{"formula": "dissociation of adsorbed Mo((CH3)3CN)2(N(CH3)2)2 into Mo((CH3)3CN)2(N(CH3)2) and N(CH3)2, both adsorbed, on molybdenum (321) precovered by 16.2 B atoms per square nanometre", "case": "lateral cell area: 1.67 nm²", "xc": "rev-vdW-DF2", "remark": "this method missed its lab check on clean surfaces' barriers; an adsorbed state may be short-lived", "activation energy (Ea) relative to the adsorbed reactant state [eV]": 0.19}
{"formula": "the reaction CH3C(C)OH* → CH2C(C)OH* + H* on Ir(100)", "xc": "rev-vdW-DF2", "remark": "this method missed its lab check", "activation energy (Ea) relative to the adsorbed reactant state [eV]": 0.96}
{"formula": "reaction Ni(Me-amd)2* → Ni(CH3NC(CH3)NCH2)(Me-amd)* + H* on Ni/Si-terminated NiSi(111) precovered with 2.6 H per nm²", "case": "1.54 nm² cell, Me-amd: N,N'-dimethylacetamidinate", "xc": "rev-vdW-DF2", "remark": "this method missed its lab check on clean surfaces' barriers", "activation energy (Ea) relative to the adsorbed reactant state [eV]": 1.03, "ETS relative to the gas-phase reactant [eV]": -3.48, "coverage-induced shift of the transition-state energy from its clean-surface value, both relative to the gas phase [eV]": -0.01}
{"formula": "chd* → cyclo[CH2CHCHCHCHCH]* + H* on Rh(111) with 9.9 F nm⁻² preadsorbed", "case": "1.01 nm² cell, chd: 1,3-cyclohexadiene", "xc": "optB88-vdW//rev-vdW-DF2", "remark": "the same calculation in rev-vdW-DF2 missed its lab check on clean surfaces' barriers", "activation energy (Ea) relative to the adsorbed reactant state [eV]": 0.12}
{"formula": "SiH2OH(ads) → SiHOH(ads) + H(ads) on tetragonal MoSi2(110) (Mo/Si termination)", "xc": "optB88-vdW//rev-vdW-DF2", "remark": "the same calculation in rev-vdW-DF2 missed its lab check", "activation energy (Ea) relative to the adsorbed reactant state [eV]": 0.76}
{"formula": "elementary step SiICH3* + * → SiCH3* + I* on Mo5Si3(110) with Si termination", "xc": "optB88-vdW//rev-vdW-DF2", "remark": "the same calculation in rev-vdW-DF2 missed its lab check", "activation energy (Ea) relative to the adsorbed reactant state [eV]": 0.27}
{"formula": "*CCHCHCHO → *CHCHCHC + *O over Pt(111)", "xc": "r2SCAN+rVV10//rev-vdW-DF2", "remark": "the same calculation in rev-vdW-DF2 missed its lab check", "activation energy (Ea) relative to the adsorbed reactant state [eV]": 1.66}
{"formula": "reaction Ni(PF3)* → Ni* + PF3* on Ni-terminated δ-Ni2Si(100) (axes b < a < c) precovered with 15.3 Si per nm²", "case": "lateral cell area: 1.05 nm²", "xc": "optB88-vdW//rev-vdW-DF2", "remark": "the same calculation in rev-vdW-DF2 missed its lab check on clean surfaces' barriers", "activation energy (Ea) relative to the adsorbed reactant state [eV]": 1.19, "Ea,rev (from separately adsorbed products) [eV]": 0.32}
{"formula": "CH3CH2I* dissociation to CH3CHI* + H* on I/Ru(0001) with 4.9 I atoms/nm²", "case": "lateral cell area: 1.02 nm²", "xc": "rev-vdW-DF2", "remark": "this method missed its lab check on clean surfaces' barriers", "activation energy (Ea) relative to the adsorbed reactant state [eV]": 1.01, "Ea,rev (from separately adsorbed products) [eV]": 0.65}
{"formula": "the reaction cyclo[CH(SiCl2)CHCHCHCH]* → cyclo[CH(SiCl)CHCHCHCH]* + Cl* on Si/Ti-terminated C54-TiSi2(131) (axes a < b < c)", "xc": "rev-vdW-DF2", "remark": "this method missed its lab check; the saddle has no imaginary mode on a rigid slab; the barrier may be too low, as DFT didn't follow the whole path", "activation energy (Ea) relative to the adsorbed reactant state [eV]": 0.13}
{"formula": "the reaction Ti(N(CH3)2)Cl* → Ti(N(CH3)2)* + Cl* on Si/Ti-terminated Ti5Si3(0001)", "xc": "rev-vdW-DF2", "remark": "this method missed its lab check; the program warned about an electronic state", "activation energy (Ea) relative to the adsorbed reactant state [eV]": 0.41}
{"formula": "reaction Cu(P(CH3)3)(acac)* → Cu(CH3C(O)CHC(CH2)O)(P(CH3)3)* + H* on Al-terminated θ-CuAl2(001) precovered with 21.9 Cu per nm²", "case": "1.83 nm² cell, acac: acetylacetonate", "xc": "r2SCAN+rVV10//rev-vdW-DF2", "remark": "the same calculation in rev-vdW-DF2 missed its lab check on clean surfaces' barriers; the surface itself rearranges; a bond is so stretched that an adsorbate may be little more than its pieces; the layer rearranges into a lower form than its reference; an adsorbed state may be short-lived; it may split as it lands; counts from the reactant's rearranged layer; the top may be too high, as its layer is in a higher form than the reactant's; the layer is metastable", "activation energy (Ea) relative to the adsorbed reactant state [eV]": 1.07}
{"formula": "surface reaction Al(CH3CH(CH2)CH3)3(a) → Al(CH3CH(CH2)CH3)2(a) + CH3CH(CH2)CH3(a) on Al/Ni-terminated NiAl(110) with a preadsorbed CH2CHCH2 density of 1.8 nm⁻²", "case": "lateral cell area: 1.64 nm²", "xc": "rev-vdW-DF2", "remark": "this method missed its lab check on clean surfaces' barriers; the barrier may be too high, as the path starts above the reactants' lowest state; the saddle has no imaginary mode on a rigid slab; the layer rearranges into a higher form than its reference, and a lower one may exist", "activation energy (Ea) relative to the adsorbed reactant state [eV]": 0.50}
{"formula": "reaction AlH3(N(CH3)3)* → AlH2(N(CH3)3)* + H* on Al-terminated RuAl(100) precovered with 5.6 Cl per nm²", "case": "lateral cell area: 1.07 nm²", "xc": "optB88-vdW//rev-vdW-DF2", "remark": "the same calculation in rev-vdW-DF2 missed its lab check on clean surfaces' barriers; the search may have missed a lower arrangement of the layer", "activation energy (Ea) relative to the adsorbed reactant state [eV]": 0.66, "coverage-induced shift of the transition-state energy from its clean-surface value, both relative to the gas phase [eV]": -1.35}
{"formula": "the reaction CH3CHCH2* → CH2CHCH2* + H* on Si-terminated IrSi(011) (axes b < a < c) precovered with 15.3 Si per nm²", "case": "1.57 nm² cell", "xc": "optB88-vdW//rev-vdW-DF2", "remark": "the same calculation in rev-vdW-DF2 missed its lab check on clean surfaces' barriers; the surface itself rearranges; the barrier may be too high, as the path starts above the reactants' lowest state; the layer is metastable", "activation energy (Ea) relative to the adsorbed reactant state [eV]": 1.63}